* chalcopyrite GaAgS2 (I-42d): DFT-HSE06 a-axis lattice constant 5.765 Å, unit-cell edge length c 10.45 Å, mass density 4.623 g cm⁻³, mean distance to the closest neighbouring atom 2.358 Å, d_min(S–first shell) 2.289 Å, longest S–X distance (X = first-shell neighbor) 2.568 Å [expt.: a = 5.755 Å, density 4.702 g/cm³ (298 K)]
* RhCo4RuMoTa (Amm2), ε_[100] = +3%, uniaxial: DFT-HSE06 atomic volume 12.4 A^3/atom
* SnHgSTe (P4/mmm): DFT-PBEsol electronic DOS in a window of about ±0.2 eV centered on the Fermi energy 0.254 states/eV per atom, ⟨v_F⟩ 7.791 10⁵ m/s
* C2H7ClN4O4Se (P-1): optPBE-vdW (remark: doubtful) effective mass of electrons 4.03 m_0
* BeAg2HfS4 (I-42m): DFT (LDA) computed energy band gap 1.73 eV
* BaSrPb (P4/nmm): N12 single-crystal elastic constant C44 7.70 GPa, polycrystalline Poisson's ratio ν (Hill average) 0.276, longitudinal sound velocity v_l (polycrystalline) 2.448 km s⁻¹, aggregate shear-wave velocity V_S 1.361 km s⁻¹, Debye temperature derived from elastic moduli 128.4 K
* In2SeS (Cm): rev-vdW-DF2 computed direct band gap 1.223 eV
* TiPtGe2 (Pmc21), +3% uniaxial strain along [010]: DFT-PBEsol a-axis lattice constant 3.163 Å, b-axis lattice constant 6.626 Å, unit-cell edge length c 6.184 Å, mass density 9.948 g cm⁻³, mean distance to the closest neighbouring atom 2.556 Å, d_min(Ge–first shell) 2.510 Å
* Zr6O3N (R-3): SevenNet-l3i5 (machine-learned potential) atomic volume 14.5 A^3/atom
* C5H10CdN4O4S2 (P2_12_12_1), under 4 GPa pressure: PBEsol+D3(BJ) computed energy band gap 3.37 eV
* SrBa3Ge2O6 (P-3m1), +1% (10-10) biaxial strain: rev-vdW-DF2 direction-averaged hole mass m_h (harmonic mean) 0.938 m_0
* BaMoPO6 (P312): PET-OMat-S (machine-learned potential) bulk elastic modulus 106 GPa